Calculated properties

Task: estimate the r2SCAN+SOC result for a (100) slab of La₂PdRh₂ [Immm] (4.6 Å thick film).
Answer: density of states N(E) averaged over approximately EF ± 0.2 eV 0.501 states/eV per atom